Relaxed structures from a DFT study of these cases:
- N on O's site with added H near the interface of amorphous SiO2 on amorphous InGaZnO4
- N on O's site near the interface of amorphous SiO2 on amorphous InGaZnO4

They can include metastable forms and reference structures, such as a clean host or a free molecule. Learned potentials proposed many of the starting structures, and made any amorphous part.

A periodic cell (Ga20HIn20NO149Si35Zn20, charge +2, net moment 2 μB), relaxed in r2SCAN:
246
Lattice="11 0 0 0 11 0 0 0 26.3236" pbc="T T T"
O 6.88 4.548 0.011
Si 9.331 10.097 0.122
O 4.738 10.28 0.13
O 7.636 9.967 0.18
O 6.723 1.895 0.42
O 9.76 0.558 0.53
O 1.559 7.469 0.527
Zn 8.839 2.162 0.627
O 4.646 3.752 0.599
Zn 0.451 5.788 0.593
Ga 6.295 0.156 0.737
O 2.161 2.495 0.753
O 2.077 10.401 0.834
In 5.407 5.806 0.924
O 9.543 6.027 1.016
O 6.609 7.507 1.188
O 10.013 9.033 1.177
In 8.613 7.588 1.882
Ga 0.942 8.742 1.875
Zn 3.034 3.871 1.973
In 1.916 0.998 2.212
O 9.085 3.234 2.216
O 1.094 4.732 2.202
O 6.096 10.799 2.513
O 4.339 5.415 2.697
Zn 4.662 9.376 2.671
O 2.77 8.454 2.826
Ga 10.732 3.613 2.882
O 0.025 7.493 3.093
O 6.05 2.853 3.192
O 0.764 10.243 3.17
O 3.543 10.931 3.338
O 0.506 2.031 3.383
O 3.19 2.542 3.457
Zn 7.899 2.493 3.497
Zn 3.719 6.999 3.747
O 8.193 8.554 3.686
Ga 5.596 4.526 3.789
O 7.057 5.643 3.935
Zn 0.863 5.916 3.865
Zn 7.454 10.3 3.858
In 5.064 1.215 4.004
Ga 2.297 9.811 4.136
O 8.598 0.837 4.269
O 5.179 8.243 4.281
O 10.416 4.532 4.527
In 10.687 0.599 4.669
In 10.004 8.178 4.775
O 2.457 6.15 4.948
Zn 6.876 7.416 4.886
Ga 2.589 2.212 5.173
O 6.233 10.914 5.298
O 1.776 0.57 5.434
In 8.453 4.946 5.375
O 4.816 4.589 5.461
O 7.344 3.158 5.612
O 2.667 9.013 5.719
O 10.533 9.853 5.788
O 4.291 1.881 5.933
O 8.64 6.963 5.872
Zn 5.094 9.327 5.97
O 0.221 7.028 6.123
O 10.143 1.86 6.343
O 1.915 3.558 6.305
Zn 10.915 3.672 6.333
Ga 3.209 4.981 6.289
In 7.925 1.214 6.365
Ga 1.94 7.5 6.469
Ga 5.693 3.516 6.738
O 6.265 7.958 6.958
O 9.48 4.772 7.311
In 2.071 10.489 7.252
O 3.062 6.402 7.443
Ga 10.019 6.639 7.506
O 6.186 1.846 7.64
Zn 10.04 9.841 7.65
O 4.3 10.153 7.565
O 8.165 10.549 7.598
Ga 4.564 0.976 7.665
O 6.617 4.914 7.701
O 4.05 3.913 7.901
Ga 7.543 8.84 7.937
O 1.606 8.654 8.212
O 2.802 1.254 8.27
Zn 10.396 1.682 8.332
Zn 5.68 6.608 8.338
O 9.247 8.137 8.316
Ga 2.437 3.047 8.432
O 0.346 0.016 8.468
O 8.548 2.22 8.496
Ga 8.008 4.033 8.609
O 0.598 3.248 8.746
O 0.384 6.17 8.781
Ga 6.909 1.424 9.434
In 2.314 6.947 9.382
O 4.384 7.634 9.475
Ga 10.805 4.676 9.649
O 5.116 0.687 9.7
O 6.865 9.033 9.659
In 4.792 9.607 9.746
Zn 4.911 4.12 9.803
O 6.695 3.271 9.946
O 8.972 4.92 9.947
Zn 0.941 9.599 9.918
O 3.189 3.065 10.236
O 6.281 6.072 10.448
O 3.502 5.581 10.571
O 2.847 10.12 10.718
O 10.322 10.277 10.751
O 7.752 0.645 10.929
In 3.169 1.133 10.875
In 8.388 9.499 10.969
O 1.406 8.028 11.072
Ga 7.941 5.859 11.214
O 0.602 4.969 11.294
Ga 4.779 6.773 11.284
O 9.826 2.551 11.358
Zn 2.454 4.266 11.549
Ga 10.553 0.882 11.675
O 8.989 7.308 11.683
In 7.812 2.692 11.802
O 1.268 1.532 11.871
O 4.748 8.525 12.036
O 5.741 2.462 12.282
In 0.208 6.867 12.322
Zn 10.796 3.757 12.598
O 7.6 4.679 12.608
In 2.684 9.012 12.712
O 7.584 9.328 12.944
O 3.629 1.073 12.975
O 4.549 5.764 13.07
O 9.898 0.027 13.258
O 2.197 6.952 13.401
Si 5.12 1.504 13.481
O 2.422 4.239 13.457
O 5.947 0.105 13.604
Zn 7.904 0.184 13.594
O 10.323 5.435 13.611
Zn 8.64 7.856 13.62
O 10.552 8.425 13.606
Ga 5.706 9.18 13.551
In 5.842 4.205 13.661
O 1.363 10.341 13.805
In 1.81 1.628 13.947
O 8.222 2.069 13.939
Si 3.084 5.67 13.894
O 10.873 2.584 14.114
Si 10.814 9.936 14.089
O 6.26 7.668 14.513
O 3.997 9.336 14.496
O 5.135 2.547 14.702
Si 9.46 2.503 14.916
Si 9.782 5.405 15.129
N 8.56 6.664 15.188
O 9.097 3.991 15.47
O 6.359 5.173 15.501
O 3.431 5.698 15.489
Si 6.871 6.748 15.648
O 10.242 10.029 15.612
O 2.191 2.019 15.861
Si 4.023 9.755 16.082
O 9.669 1.532 16.181
H 5.907 4.682 16.228
O 10.949 5.737 16.169
O 5.333 10.686 16.263
O 7.846 10.75 16.544
Si 9.45 0 16.644
O 2.717 10.549 16.589
O 4.548 3.881 17.024
Si 3.508 5.143 17.015
O 4.259 8.489 17.042
Si 2.454 1.081 17.12
O 6.575 7.188 17.15
Si 6.462 0.227 17.27
O 6.305 1.839 17.397
O 2.02 4.824 17.556
Si 0.532 5.48 17.654
Si 5.165 7.509 17.936
O 3.747 1.567 17.989
Si 4.976 2.602 17.951
O 4.268 6.171 18.019
O 1.217 1.099 18.15
O 9.97 10.752 18.137
O 0.624 6.961 18.293
O 10.537 4.532 18.503
O 6.351 10.589 18.751
Si 10.918 0.742 19.018
O 10.015 2.056 19.31
O 5.675 8.121 19.342
O 5.36 3.171 19.414
O 2.603 8.091 19.659
Si 10.305 3.564 19.789
Si 1.153 7.369 19.755
Si 5.799 9.647 19.939
O 0.354 0.031 20.386
O 3.106 4.023 20.415
O 4.279 9.99 20.389
O 0.142 8.399 20.483
O 1.306 6.016 20.613
O 0.642 3.496 20.681
Si 4.686 3.892 20.684
O 9.097 4.126 20.731
O 5.231 5.407 20.882
Si 3.298 8.829 20.936
Si 1.759 4.555 21.109
Si 0.578 9.736 21.31
O 6.685 9.79 21.272
O 4.045 7.685 21.819
O 2.125 9.555 21.769
O 4.949 3.038 22.026
Si 5.006 6.421 22.123
Si 8.812 3.969 22.319
O 6.478 6.96 22.471
O 7.522 3.041 22.565
O 1.933 4.665 22.704
O 10.74 9.898 22.654
Si 6.691 10.376 22.807
O 6.018 0.846 22.876
O 8.889 8.056 22.894
Si 6.082 2.443 23.01
O 10.152 3.414 23.03
O 8.541 5.412 23.08
O 8.262 10.615 23.157
Si 7.853 6.89 23.27
O 4.373 5.551 23.365
Si 9.403 9.514 23.425
Si 2.919 5.035 23.915
O 6.006 9.382 23.86
O 5.75 2.892 24.537
Si 10.569 3.416 24.601
O 2.344 6.328 24.725
O 0.736 2.327 24.848
O 2.967 3.681 24.822
O 7.577 6.938 24.881
O 9.741 9.493 25
O 2.835 9.071 25.092
O 2.992 0.902 25.168
O 10.904 4.907 25.201
O 9.131 3.151 25.349
Si 2.245 2.351 25.455
In 8.711 5.256 25.645
In 6.164 8.458 25.648
Si 2.75 7.554 25.706
Si 3.145 10.451 25.925
Si 5.944 3.211 26.107
O 4.305 7.259 26.177

A periodic cell (Ga20HIn20NO149Si35Zn20, charge +2, net moment 2 μB), relaxed in r2SCAN:
246
Lattice="11 0 0 0 11 0 0 0 26.3236" pbc="T T T"
Si 9.326 10.103 0.125
O 4.746 10.292 0.106
O 7.633 9.976 0.188
O 6.728 1.905 0.414
O 9.759 0.566 0.527
O 1.56 7.479 0.522
Zn 8.843 2.175 0.616
O 4.653 3.76 0.587
Zn 0.452 5.795 0.586
Ga 6.292 0.167 0.733
O 2.169 2.507 0.745
O 2.09 10.413 0.83
In 5.408 5.813 0.912
O 9.541 6.037 0.998
O 6.608 7.513 1.177
O 10.011 9.044 1.183
In 8.608 7.591 1.872
Ga 0.943 8.743 1.875
Zn 3.037 3.878 1.966
In 1.921 1.006 2.205
O 9.087 3.239 2.211
O 1.092 4.74 2.198
O 6.087 10.802 2.509
O 4.341 5.419 2.691
Zn 4.661 9.378 2.68
O 2.776 8.458 2.826
Ga 10.734 3.617 2.879
O 0.029 7.495 3.092
O 6.045 2.854 3.189
O 0.766 10.245 3.165
O 3.541 10.935 3.345
O 0.506 2.032 3.375
O 3.186 2.548 3.455
Zn 7.896 2.501 3.49
Zn 3.719 6.999 3.749
O 8.19 8.554 3.677
Ga 5.595 4.528 3.785
Zn 7.455 10.302 3.845
O 7.058 5.641 3.932
Zn 0.864 5.917 3.868
In 5.064 1.216 4.008
Ga 2.294 9.813 4.137
O 8.594 0.843 4.254
O 5.181 8.242 4.292
O 10.419 4.531 4.528
In 10.681 0.603 4.661
In 10 8.177 4.771
Zn 6.882 7.417 4.88
O 2.458 6.149 4.951
Ga 2.582 2.209 5.168
O 6.241 10.914 5.295
O 1.763 0.572 5.436
In 8.454 4.944 5.376
O 4.818 4.586 5.461
O 7.344 3.158 5.606
O 2.65 9.015 5.721
O 10.491 9.863 5.784
O 4.28 1.874 5.932
O 8.635 6.961 5.864
Zn 5.109 9.329 5.977
O 0.218 7.03 6.122
O 10.131 1.859 6.34
O 1.916 3.554 6.311
Zn 10.909 3.668 6.338
Ga 3.21 4.981 6.286
In 7.925 1.21 6.356
Ga 1.934 7.502 6.485
Ga 5.699 3.519 6.741
O 6.271 7.969 6.986
O 9.482 4.777 7.316
In 2.055 10.488 7.255
O 3.053 6.391 7.45
Ga 10.019 6.642 7.506
O 6.186 1.846 7.629
O 4.293 10.157 7.558
O 8.14 10.569 7.639
Ga 4.557 0.982 7.665
O 6.629 4.909 7.702
Zn 10.019 9.854 7.651
O 4.057 3.909 7.906
Ga 7.543 8.847 7.977
O 1.613 8.642 8.213
O 2.792 1.254 8.279
Zn 10.392 1.672 8.333
Zn 5.705 6.597 8.34
O 9.248 8.139 8.31
Ga 2.43 3.053 8.415
O 0.341 0.005 8.472
O 8.547 2.224 8.501
Ga 8.01 4.031 8.624
O 0.59 3.247 8.739
O 0.388 6.173 8.786
Ga 6.914 1.412 9.415
In 2.321 6.941 9.391
O 4.392 7.627 9.472
Ga 10.809 4.676 9.644
O 5.105 0.695 9.685
O 6.858 9.034 9.7
In 4.783 9.613 9.717
Zn 4.903 4.088 9.828
Zn 0.897 9.583 9.915
O 6.686 3.255 9.955
O 8.979 4.915 9.957
O 3.165 3.066 10.23
O 6.309 6.077 10.437
O 3.523 5.581 10.619
O 2.845 10.099 10.703
In 3.109 1.121 10.83
O 10.286 10.264 10.782
O 7.709 0.641 10.934
In 8.346 9.528 11.046
O 1.401 8.019 11.071
Ga 7.949 5.835 11.24
O 0.604 4.948 11.297
Ga 4.81 6.783 11.25
O 9.783 2.523 11.378
Zn 2.451 4.254 11.563
Ga 10.52 0.863 11.706
O 8.978 7.314 11.688
In 7.771 2.665 11.83
O 1.24 1.516 11.87
O 4.763 8.518 12.036
O 5.71 2.534 12.344
In 0.235 6.85 12.328
Zn 10.737 3.754 12.583
O 7.608 4.652 12.623
In 2.674 9.01 12.686
O 3.604 1.042 12.929
O 7.569 9.302 13.08
O 4.648 5.832 13.183
O 9.867 0.006 13.303
O 2.231 6.94 13.383
O 5.95 0.129 13.545
Si 5.071 1.499 13.46
O 2.513 4.236 13.46
Ga 5.69 9.245 13.521
O 10.345 5.44 13.617
Zn 8.694 7.815 13.605
O 10.576 8.411 13.626
Zn 7.901 0.175 13.818
O 1.361 10.336 13.792
In 1.807 1.619 13.946
In 5.941 4.142 13.883
Si 3.12 5.674 13.919
O 8.209 2.089 14.006
H 5.431 6.855 13.99
O 10.875 2.583 14.098
Si 10.821 9.926 14.11
O 6.081 7.496 14.466
O 4.01 9.314 14.478
O 5.056 2.457 14.739
Si 9.485 2.525 14.943
Si 9.798 5.439 15.137
N 8.54 6.673 15.163
O 9.156 4.013 15.501
O 3.434 5.733 15.508
O 6.424 5.128 15.575
O 10.281 10.024 15.646
Si 6.883 6.627 15.681
O 2.151 1.974 15.877
Si 4.021 9.715 16.077
O 9.725 1.541 16.194
O 10.956 5.82 16.166
O 5.362 10.61 16.231
O 7.859 10.794 16.442
O 2.711 10.509 16.549
Si 9.47 0.013 16.647
O 4.36 3.767 17.03
Si 3.537 5.139 17.023
O 4.224 8.452 17.045
Si 2.449 1.026 17.127
O 6.613 7.341 17.076
Si 6.47 0.216 17.23
O 6.272 1.814 17.363
O 2.026 4.95 17.584
Si 0.528 5.557 17.658
Si 4.933 2.565 17.929
Si 5.204 7.508 17.911
O 3.758 1.452 17.997
O 4.389 6.124 18
O 1.21 1.017 18.156
O 9.911 10.768 18.164
O 0.563 7.032 18.316
O 10.539 4.578 18.486
O 6.421 10.555 18.704
Si 10.894 0.745 19.031
O 10.03 2.092 19.278
O 5.704 8.113 19.325
O 5.341 3.141 19.39
O 2.6 8.124 19.637
Si 10.311 3.601 19.764
Si 1.15 7.406 19.763
Si 5.841 9.642 19.907
O 4.319 10 20.34
O 0.298 0.058 20.422
O 3.11 4.028 20.408
O 0.157 8.425 20.526
O 1.33 6.042 20.598
O 0.643 3.528 20.663
Si 4.693 3.887 20.657
O 9.102 4.148 20.717
O 5.241 5.403 20.86
Si 3.321 8.859 20.9
Si 1.767 4.577 21.093
O 6.715 9.8 21.247
Si 0.599 9.768 21.335
O 2.165 9.617 21.736
O 4.058 7.702 21.78
O 4.961 3.044 22.009
Si 5.012 6.431 22.089
Si 8.821 3.986 22.303
O 6.486 6.966 22.441
O 7.533 3.058 22.555
O 1.932 4.683 22.691
O 10.794 9.895 22.705
Si 6.724 10.387 22.782
O 6.045 0.854 22.855
O 8.901 8.069 22.883
Si 6.094 2.451 22.992
O 10.159 3.429 23.018
O 8.55 5.427 23.073
O 8.297 10.629 23.126
O 4.373 5.573 23.339
Si 7.856 6.906 23.252
Si 9.423 9.52 23.425
O 6.046 9.391 23.839
Si 2.924 5.051 23.897
O 5.758 2.893 24.523
Si 10.576 3.429 24.588
O 2.349 6.339 24.718
O 0.743 2.342 24.839
O 2.974 3.696 24.807
O 7.572 6.951 24.863
O 9.724 9.49 25.006
O 2.835 9.083 25.084
O 2.995 0.915 25.157
O 10.907 4.921 25.189
O 9.14 3.162 25.341
Si 2.253 2.367 25.444
In 8.712 5.271 25.619
In 6.166 8.471 25.633
Si 2.751 7.565 25.698
Si 3.149 10.464 25.913
Si 5.95 3.219 26.092
O 4.307 7.272 26.171
O 6.886 4.557 26.318

A periodic cell (Ga20HIn20NO149Si35Zn20, charge +2, net moment 2 μB), relaxed in r2SCAN:
246
Lattice="11 0 0 0 11 0 0 0 26.3236" pbc="T T T"
O 6.891 4.556 -0.001
Si 9.332 10.104 0.116
O 4.738 10.287 0.135
O 7.639 9.978 0.182
O 6.734 1.906 0.415
O 9.767 0.567 0.517
O 1.566 7.478 0.519
Zn 8.847 2.172 0.611
O 4.658 3.761 0.59
Zn 0.46 5.797 0.58
Ga 6.297 0.168 0.729
O 2.17 2.509 0.745
O 2.075 10.41 0.826
In 5.417 5.814 0.913
O 9.551 6.033 1.002
O 6.626 7.509 1.175
O 10.019 9.046 1.174
In 8.626 7.593 1.878
Ga 0.947 8.752 1.866
Zn 3.039 3.883 1.964
In 1.912 1.011 2.2
O 9.091 3.236 2.207
O 1.1 4.746 2.197
O 6.093 10.822 2.507
Zn 4.654 9.399 2.645
O 4.339 5.429 2.687
O 2.764 8.469 2.818
Ga 10.738 3.625 2.869
O 0.024 7.502 3.084
O 6.055 2.869 3.191
O 0.761 10.255 3.167
O 3.537 10.951 3.325
O 0.509 2.042 3.376
Zn 7.901 2.491 3.483
O 3.195 2.563 3.461
Zn 3.721 7.017 3.736
O 8.202 8.57 3.677
Ga 5.594 4.541 3.78
Zn 7.448 10.312 3.846
O 7.055 5.659 3.92
Zn 0.866 5.93 3.867
In 5.056 1.236 3.999
Ga 2.297 9.828 4.128
O 8.596 0.844 4.262
O 5.179 8.268 4.251
O 10.416 4.545 4.511
In 10.688 0.609 4.666
In 10.017 8.192 4.771
Zn 6.883 7.44 4.857
O 2.463 6.168 4.952
Ga 2.585 2.229 5.174
In 8.453 4.951 5.347
O 6.226 10.939 5.284
O 1.778 0.587 5.436
O 4.82 4.606 5.456
O 7.338 3.169 5.621
O 2.685 9.038 5.708
O 10.531 9.865 5.793
O 4.288 1.904 5.947
O 8.655 6.965 5.852
Zn 5.087 9.368 5.943
O 0.253 7.035 6.113
O 10.138 1.867 6.333
O 1.9 3.581 6.292
Zn 10.903 3.674 6.314
Ga 3.202 4.984 6.273
In 7.928 1.215 6.365
Ga 1.972 7.527 6.481
Ga 5.679 3.51 6.729
O 6.249 7.978 6.904
O 9.468 4.775 7.291
In 2.059 10.5 7.256
O 3.216 6.458 7.412
Ga 10.032 6.634 7.477
O 6.179 1.853 7.646
O 4.292 10.16 7.566
O 8.13 10.528 7.598
Ga 4.558 0.978 7.684
O 6.547 4.91 7.741
Zn 10.013 9.845 7.655
O 4.026 3.945 7.901
Ga 7.527 8.797 7.952
Zn 5.358 6.617 8.051
O 1.625 8.631 8.184
O 2.798 1.27 8.299
Zn 10.409 1.679 8.32
O 9.246 8.114 8.299
O 0.345 -0.001 8.46
O 8.55 2.229 8.478
Ga 2.449 3.073 8.466
Ga 7.992 4.04 8.593
O 0.43 6.139 8.73
O 0.606 3.239 8.777
Ga 6.916 1.428 9.415
In 2.311 6.978 9.393
O 4.404 7.627 9.486
Ga 10.813 4.684 9.646
O 5.117 0.683 9.704
O 6.878 9.002 9.682
Zn 4.973 4.193 9.819
In 4.809 9.6 9.765
O 8.972 4.957 9.904
Zn 0.928 9.616 9.935
O 6.725 3.25 9.994
O 3.236 3.086 10.254
O 3.451 5.621 10.583
O 6.213 5.919 10.581
O 2.839 10.108 10.706
In 3.124 1.129 10.823
O 10.307 10.301 10.776
O 7.726 0.656 10.912
In 8.371 9.555 10.999
Ga 7.939 5.931 11.109
O 1.379 8.028 11.084
O 0.587 4.978 11.299
Ga 4.76 6.755 11.325
O 9.798 2.566 11.424
Zn 2.468 4.277 11.556
Ga 10.531 0.891 11.71
O 8.969 7.325 11.685
In 7.782 2.622 11.85
O 1.251 1.555 11.876
O 4.748 8.517 12.043
In 0.178 6.864 12.338
O 5.771 2.601 12.471
Zn 10.909 3.716 12.622
O 7.689 4.726 12.62
In 2.675 8.992 12.71
O 3.63 1.068 12.907
O 7.597 9.38 12.961
O 4.503 5.719 13.098
H 8.475 4.872 13.184
O 9.889 0.04 13.306
O 2.155 6.945 13.428
Si 5.08 1.493 13.506
O 2.344 4.239 13.463
O 5.948 0.125 13.59
O 10.222 5.398 13.602
Zn 8.592 7.868 13.647
O 10.528 8.425 13.616
Ga 5.708 9.191 13.563
Zn 7.907 0.176 13.784
O 1.357 10.333 13.791
Si 3.037 5.658 13.916
In 1.829 1.583 13.955
O 8.235 2.096 14.008
In 5.713 4.19 13.98
O 10.907 2.566 14.149
Si 10.811 9.93 14.104
O 6.33 7.76 14.542
O 3.983 9.328 14.483
O 4.952 2.43 14.799
Si 9.502 2.515 14.968
Si 9.816 5.438 15.185
N 8.614 6.699 15.239
O 9.167 4.005 15.524
O 6.532 5.222 15.461
O 3.43 5.649 15.495
O 10.281 10.025 15.643
Si 6.907 6.757 15.651
O 2.194 1.962 15.884
O 0.056 5.753 16.133
Si 4.024 9.699 16.084
O 9.711 1.53 16.219
O 5.347 10.617 16.253
O 7.86 10.765 16.465
O 2.717 10.495 16.586
Si 9.466 10.995 16.656
O 4.437 3.775 17.036
Si 3.548 5.107 17.032
O 4.242 8.431 17.039
Si 2.471 1.016 17.147
O 6.614 7.255 17.145
Si 6.472 0.192 17.246
O 6.297 1.795 17.384
O 2.049 4.868 17.605
Si 0.566 5.51 17.653
Si 4.966 2.558 17.946
Si 5.202 7.48 17.925
O 3.77 1.467 18.015
O 4.343 6.12 18.018
O 1.215 1.038 18.153
O 9.932 10.75 18.167
O 0.604 6.994 18.292
O 10.545 4.559 18.474
O 6.417 10.535 18.721
Si 10.903 0.739 19.029
O 10.031 2.079 19.285
O 5.673 8.098 19.348
O 5.361 3.132 19.41
O 2.607 8.116 19.635
Si 1.161 7.391 19.747
Si 10.315 3.59 19.761
Si 5.829 9.626 19.92
O 0.324 0.05 20.413
O 3.119 4.023 20.414
O 4.311 9.998 20.361
O 0.157 8.415 20.492
O 1.332 6.036 20.598
O 0.649 3.522 20.657
Si 4.701 3.882 20.667
O 9.108 4.14 20.713
O 5.251 5.397 20.867
Si 3.319 8.845 20.906
Si 1.772 4.57 21.093
Si 0.597 9.749 21.319
O 6.706 9.785 21.26
O 2.155 9.586 21.744
O 4.053 7.689 21.79
O 4.96 3.041 22.021
Si 5.014 6.424 22.094
Si 8.824 3.977 22.299
O 6.484 6.968 22.452
O 7.537 3.047 22.552
O 1.934 4.677 22.692
O 10.78 9.885 22.681
Si 6.715 10.38 22.789
O 6.042 0.85 22.861
O 8.901 8.06 22.88
Si 6.098 2.447 22.996
O 10.164 3.424 23.015
O 8.549 5.418 23.067
O 8.289 10.62 23.133
O 4.378 5.563 23.344
Si 7.859 6.897 23.25
Si 9.42 9.513 23.418
Si 2.928 5.045 23.896
O 6.033 9.394 23.854
O 5.766 2.893 24.526
Si 10.58 3.427 24.585
O 2.356 6.334 24.719
O 0.746 2.339 24.839
O 2.978 3.691 24.808
O 7.583 6.944 24.863
O 9.732 9.489 24.998
O 2.841 9.081 25.086
O 3 0.912 25.164
O 10.912 4.919 25.186
O 9.144 3.161 25.338
Si 2.256 2.364 25.444
In 8.719 5.268 25.624
In 6.179 8.463 25.636
Si 2.759 7.561 25.697
Si 3.147 10.459 25.919
Si 5.955 3.22 26.094
O 4.314 7.271 26.173

A periodic cell (Ga20HIn20NO149Si35Zn20, charge +2, net moment 2 μB), relaxed in r2SCAN:
246
Lattice="11 0 0 0 11 0 0 0 26.3236" pbc="T T T"
Si 9.342 10.102 0.115
O 4.75 10.292 0.101
O 7.647 9.982 0.181
O 6.737 1.904 0.417
O 9.789 0.561 0.511
O 1.566 7.476 0.52
Zn 8.861 2.161 0.575
O 4.657 3.754 0.582
Zn 0.461 5.791 0.575
Ga 6.297 0.164 0.73
O 2.155 2.505 0.732
O 2.092 10.413 0.82
In 5.421 5.81 0.92
O 9.556 6.029 0.999
O 6.637 7.499 1.17
O 10.022 9.036 1.166
In 8.635 7.587 1.881
Ga 0.934 8.742 1.874
Zn 3.033 3.879 1.952
In 1.897 1.004 2.191
O 9.102 3.238 2.166
O 1.094 4.742 2.193
O 6.069 10.805 2.503
O 4.334 5.418 2.685
Zn 4.629 9.39 2.673
O 2.741 8.466 2.827
Ga 10.733 3.619 2.866
O 10.997 7.497 3.087
O 6.048 2.855 3.201
O 0.742 10.258 3.151
O 3.516 10.943 3.338
O 0.516 2.048 3.396
Zn 7.894 2.46 3.392
O 3.19 2.555 3.436
Zn 3.699 7.004 3.733
O 8.181 8.551 3.679
Ga 5.582 4.528 3.788
O 7.047 5.641 3.913
Zn 0.844 5.924 3.859
Zn 7.423 10.293 3.852
In 5.045 1.219 3.998
Ga 2.262 9.831 4.139
O 8.567 0.843 4.226
O 5.16 8.247 4.268
O 10.399 4.533 4.515
In 10.646 0.615 4.663
In 9.983 8.179 4.778
O 2.437 6.158 4.936
Zn 6.859 7.415 4.856
Ga 2.546 2.216 5.132
In 8.444 4.936 5.342
O 6.202 10.923 5.299
O 1.743 0.576 5.423
O 4.8 4.611 5.46
O 7.295 3.191 5.666
O 2.644 9.024 5.714
O 10.525 9.856 5.781
O 4.248 1.891 5.915
O 8.616 6.95 5.868
Zn 5.061 9.329 5.96
O 0.203 7.017 6.119
In 7.886 1.226 6.336
O 10.07 1.865 6.328
O 1.882 3.555 6.285
Zn 10.871 3.647 6.327
Ga 3.175 4.986 6.263
Ga 1.916 7.518 6.485
Ga 5.659 3.527 6.74
O 6.236 7.966 6.961
In 1.993 10.49 7.246
O 9.436 4.778 7.325
O 3.038 6.391 7.438
Ga 9.985 6.648 7.491
Ga 4.513 0.975 7.615
Zn 10.014 9.85 7.645
O 4.266 10.153 7.566
O 8.142 10.561 7.578
O 6.129 1.848 7.654
O 6.539 4.903 7.789
O 4.003 3.901 7.879
Ga 7.52 8.854 7.922
O 1.596 8.624 8.193
O 2.767 1.243 8.269
Zn 10.335 1.652 8.324
Zn 5.654 6.627 8.331
O 9.212 8.138 8.311
Ga 2.387 3.038 8.38
O 0.317 0 8.48
O 8.48 2.235 8.541
Ga 7.985 4.043 8.605
O 0.553 3.237 8.703
O 0.343 6.188 8.802
Ga 6.829 1.459 9.437
In 2.297 6.953 9.372
O 4.37 7.629 9.486
Ga 10.785 4.658 9.607
O 6.836 9.08 9.646
O 5.054 0.696 9.735
In 4.752 9.615 9.704
Zn 4.842 4.116 9.752
Zn 0.902 9.6 9.921
O 6.6 3.273 10.034
O 8.958 4.878 9.973
O 3.128 3.052 10.205
O 6.333 6.159 10.487
O 3.504 5.57 10.559
O 2.816 10.086 10.721
In 3.082 1.105 10.796
O 10.288 10.252 10.85
In 8.317 9.645 10.942
O 7.644 0.709 10.957
O 1.382 8 11.107
Ga 7.97 5.862 11.225
O 0.577 4.904 11.273
Ga 4.786 6.76 11.283
O 9.812 2.489 11.41
Zn 2.435 4.258 11.515
Ga 10.565 0.841 11.746
In 7.813 2.698 11.815
O 9.05 7.281 11.767
O 1.26 1.539 11.904
O 4.733 8.505 12.048
In 0.175 6.789 12.244
O 5.754 2.596 12.496
Zn 10.727 3.739 12.598
O 7.672 4.672 12.62
In 2.675 8.956 12.691
O 3.619 1.09 12.924
O 7.589 9.381 12.923
O 4.529 5.719 13.056
O 2.429 4.144 13.444
O 2.149 6.862 13.414
O 9.909 10.965 13.361
Si 5.079 1.45 13.477
O 5.926 0.097 13.634
O 10.37 5.42 13.637
Zn 8.437 7.784 13.588
Ga 5.689 9.154 13.552
Zn 7.904 0.167 13.729
In 5.974 4.364 13.826
O 1.414 10.31 13.802
In 1.888 1.882 13.921
Si 3.08 5.603 13.89
O 10.651 8.364 13.908
O 8.229 2.057 13.991
O 10.874 2.58 14.146
Si 10.902 10.024 14.223
O 6.393 7.681 14.449
O 3.997 9.26 14.503
O 5.1 2.563 14.675
H 10.901 7.878 14.714
Si 9.469 2.505 14.963
Si 9.796 5.406 15.15
N 8.617 6.686 15.217
O 9.132 3.994 15.512
O 3.442 5.618 15.468
O 6.418 5.227 15.567
Si 6.91 6.734 15.663
O 10.377 10.069 15.753
O 2.317 1.956 15.862
O 10.991 5.8 16.149
Si 4.014 9.665 16.096
O 9.68 1.543 16.233
O 5.345 10.578 16.261
O 7.869 10.738 16.485
O 2.708 10.466 16.586
Si 9.461 0.021 16.714
O 4.392 3.7 17.015
Si 3.569 5.079 17.001
Si 2.479 0.997 17.13
O 6.626 7.351 17.111
O 4.211 8.403 17.065
Si 6.47 0.157 17.254
O 6.268 1.761 17.369
O 2.053 4.906 17.566
Si 0.566 5.537 17.649
Si 5.211 7.468 17.924
O 3.759 1.415 18.049
Si 4.943 2.519 17.964
O 4.414 6.068 17.976
O 1.18 1.044 18.082
O 9.897 10.78 18.23
O 0.615 7.024 18.281
O 10.562 4.577 18.478
O 6.42 10.509 18.728
Si 10.921 0.764 19.041
O 10.051 2.102 19.297
O 5.353 3.126 19.405
O 5.679 8.071 19.353
O 2.623 8.109 19.641
Si 1.164 7.41 19.744
Si 10.329 3.615 19.77
Si 5.84 9.6 19.933
O 0.396 0.082 20.409
O 3.127 4.059 20.4
O 4.327 9.979 20.375
O 0.166 8.45 20.473
O 1.311 6.05 20.59
O 0.665 3.537 20.661
Si 4.704 3.884 20.669
O 9.113 4.163 20.707
O 5.278 5.388 20.875
Si 3.331 8.83 20.921
Si 1.78 4.594 21.092
Si 0.618 9.77 21.319
O 6.726 9.766 21.262
O 4.059 7.667 21.796
O 2.168 9.573 21.757
O 4.95 3.03 22.016
Si 5.034 6.413 22.106
Si 8.822 3.989 22.293
O 7.529 3.062 22.531
O 6.497 6.974 22.452
O 1.951 4.703 22.686
O 10.783 9.909 22.667
O 6.052 0.847 22.837
Si 6.727 10.377 22.789
O 8.915 8.068 22.872
Si 6.099 2.443 22.988
O 10.165 3.429 22.996
O 8.556 5.427 23.061
O 8.298 10.628 23.13
Si 7.873 6.907 23.253
O 4.399 5.552 23.353
Si 9.43 9.522 23.415
Si 2.941 5.047 23.903
O 6.047 9.391 23.852
O 5.772 2.878 24.52
Si 10.579 3.431 24.569
O 2.371 6.334 24.724
O 0.743 2.339 24.817
O 2.978 3.685 24.798
O 7.597 6.952 24.862
O 9.743 9.491 24.992
O 2.996 0.911 25.147
O 2.844 9.078 25.081
O 10.915 4.918 25.177
O 9.136 3.164 25.308
Si 2.248 2.359 25.433
In 8.72 5.266 25.629
In 6.184 8.465 25.643
Si 2.763 7.564 25.705
Si 3.154 10.461 25.908
Si 5.956 3.215 26.09
O 4.318 7.275 26.184
O 6.887 4.555 26.31
